r2SCAN+rVV10 run on cesium molybdenum telluride CsMo3Te6 (P-1) finished: density ρ = 6.10 g/cm³, energy relative to competing phases = 23 meV atom⁻¹, cohesive energy = 3.84 eV atom⁻¹, total DOS at the Fermi energy = 0.14 per eV per atom
r2SCAN+U run on sodium iron fluoride NaFeF4 (R-3) finished: density ρ = 3.26 g/cm³, energy relative to competing phases = 24 meV atom⁻¹; vs experiment: NaFeF4 (NaNbO2F2 type, P21/c): density 3.28 g/cm³ (single crystal, measured density)
r²SCAN run on sodium copper nickel oxide NaCuNi2O6 (C2/m) finished: density ρ = 3.94 g/cm³, energy relative to competing phases = 45 meV atom⁻¹, cohesive energy = 4.13 eV atom⁻¹
r²SCAN run on copper platinum oxide CuPt11O16 (I-42m) finished: density ρ = 11.83 g/cm³, energy relative to competing phases = 28 meV atom⁻¹, cohesive energy = 4.56 eV atom⁻¹, total DOS at the Fermi energy = 0.61 per eV per atom
r²SCAN run on zirconium silicide Zr5Si3 (I4/mcm) finished: density ρ = 5.87 g/cm³, energy relative to competing phases = 55 meV atom⁻¹, cohesive energy = 6.14 eV atom⁻¹, total DOS at the Fermi energy = 0.81 per eV per atom; vs experiment: Zr5Si3 (hexagonal, P63/mcm): density 5.88 g/cm³ (theoretical density)
r²SCAN run on Th-Ni-Pd-In compound Th3Ni2PdIn3 (P-62m), no spin finished: density ρ = 10.57 g/cm³, cohesive energy = 4.88 eV atom⁻¹, total DOS at the Fermi energy = 0.53 per eV per atom
r²SCAN run on cerium manganese germanide CeMnGe (P4/nmm) finished: density ρ = 6.76 g/cm³, energy relative to competing phases = -29 meV atom⁻¹, cohesive energy = 4.34 eV atom⁻¹, total DOS at the Fermi energy = 0.44 per eV per atom
PBEsol run on titanium chromium arsenide TiCrAs2 (P-6m2) finished: density ρ = 6.43 g/cm³, total DOS at the Fermi energy = 0.44 per eV per atom
r2SCAN+rVV10 run on Be4CsSbAs2 (P4/mmm) finished: density ρ = 4.58 g/cm³, energy relative to competing phases = 73 meV atom⁻¹, cohesive energy = 3.38 eV atom⁻¹
r²SCAN run on Li2AlRhS4 (P-3m1) finished: density ρ = 3.56 g/cm³, energy relative to competing phases = 39 meV atom⁻¹, cohesive energy = 4.18 eV atom⁻¹
r²SCAN run on cobalt vanadium oxide CoVO3 (C2/m) finished: density ρ = 5.22 g/cm³, energy relative to competing phases = 71 meV atom⁻¹, cohesive energy = 5.58 eV atom⁻¹
r2SCAN+rVV10 run on VCl2F2 (P2/c) finished: density ρ = 2.81 g/cm³, energy relative to competing phases = 23 meV atom⁻¹, cohesive energy = 4.14 eV atom⁻¹
PBE run on C15b Ni4MgCa finished: density ρ = 5.75 g/cm³, cohesive energy = 3.94 eV atom⁻¹, total DOS at the Fermi energy = 1.36 per eV per atom
r2SCAN+rVV10 run on MoBaO3Cl2 (P1) finished: density ρ = 4.15 g/cm³, energy relative to competing phases = 104 meV atom⁻¹, cohesive energy = 5.16 eV atom⁻¹
r2SCAN+U run on MgMnC2O6 (P2/c) finished: density ρ = 3.37 g/cm³, energy relative to competing phases = 5 meV atom⁻¹
r2SCAN+U run on β-V2O5 (P21/m) finished: density ρ = 3.71 g/cm³, energy relative to competing phases = 23 meV atom⁻¹; vs experiment: V2O5 (Pmmn): density 3.357 g/cm³
PBE run on BeTaBC (P4/nmm) finished: density ρ = 9.76 g/cm³, energy relative to competing phases = 312 meV atom⁻¹, cohesive energy = 6.70 eV atom⁻¹, total DOS at the Fermi energy = 0.24 per eV per atom
r²SCAN run on Ru-V-In compound Ru2VIn (Fm-3m) finished: density ρ = 10.32 g/cm³, cohesive energy = 5.14 eV atom⁻¹, total DOS at the Fermi energy = 0.154 per eV per atom
r²SCAN run on Zr2CAs (P63/mmc) finished: density ρ = 6.79 g/cm³, energy relative to competing phases = 45 meV atom⁻¹, cohesive energy = 6.59 eV atom⁻¹, total DOS at the Fermi energy = 0.42 per eV per atom
r2SCAN+U run on nickel manganese oxide Ni3Mn5O12 (R3) finished: density ρ = 5.50 g/cm³, energy relative to competing phases = 12 meV atom⁻¹
r2SCAN+rVV10 run on ThI3F (C2/m) finished: density ρ = 5.89 g/cm³, cohesive energy = 4.48 eV atom⁻¹
r2SCAN+rVV10 run on orthorhombic InAgS2 finished: density ρ = 4.91 g/cm³, energy relative to competing phases = -9 meV atom⁻¹, cohesive energy = 3.54 eV atom⁻¹; vs experiment: InAgS2 (chalcopyrite, I-42d): density 5 g/cm³ (low-temperature form)
r2SCAN+U run on MnFeO3(OH) (Pmn21) finished: density ρ = 4.80 g/cm³, energy relative to competing phases = 15 meV atom⁻¹
r²SCAN run on strontium aluminum germanide Sr14Al8Ge3 (R-3) finished: density ρ = 3.32 g/cm³, energy relative to competing phases = -10 meV atom⁻¹, cohesive energy = 3.03 eV atom⁻¹
r2SCAN+D4 run on zirconium titanium sulfide Zr2TiS6 (P-31m) finished: density ρ = 3.55 g/cm³, energy relative to competing phases = 18 meV atom⁻¹
r2SCAN+rVV10 run on barium lanthanum oxide Ba2La6O11 (P-3m1) finished: density ρ = 6.50 g/cm³, energy relative to competing phases = 20 meV atom⁻¹, cohesive energy = 6.75 eV atom⁻¹
r2SCAN+rVV10 run on Si4B28O29S14 (P1) finished: density ρ = 2.37 g/cm³, energy relative to competing phases = 50 meV atom⁻¹, cohesive energy = 6.11 eV atom⁻¹
r2SCAN+rVV10 run on sodium lanthanum bromide Na3LaBr6 (R-3) finished: density ρ = 3.59 g/cm³, energy relative to competing phases = 53 meV atom⁻¹, cohesive energy = 3.60 eV atom⁻¹
r2SCAN+rVV10 run on TlHg2AsBr2 (I-42d) finished: density ρ = 7.52 g/cm³, energy relative to competing phases = 109 meV atom⁻¹, cohesive energy = 2.05 eV atom⁻¹
r2SCAN+U run on Fe2O3 (Ima2) finished: density ρ = 4.82 g/cm³, energy relative to competing phases = 59 meV atom⁻¹; vs experiment: Fe2O3 (R-3c): density 5.12 g/cm³ (given as specific gravity)
r²SCAN run on cesium indium bromide CsInBr3 (Fm-3m) finished: density ρ = 4.23 g/cm³, energy relative to competing phases = 22 meV atom⁻¹, cohesive energy = 2.84 eV atom⁻¹
PBE run on ScBH6 (P-3) finished: density ρ = 1.44 g/cm³, energy relative to competing phases = 42 meV atom⁻¹, cohesive energy = 3.24 eV atom⁻¹